DFT results

As measured, CaCr2O4 (phase not stated) has a formation enthalpy of -1830 kJ/mol (298 K).
Q: What does r2SCAN+U give for spinel CaCr2O4?
A: The E_form is -2.64 eV/atom.